r²SCAN+rVV10 run on Ag3MgSn in Cmcm finished: crystallographic density Dx = 8.34 g/cm3, decomposition energy (negative if stable) = 30 meV/atom, cohesive energy (E_coh) = 3.02 eV atom⁻¹, total DOS at the Fermi energy = 0.27 per eV per atom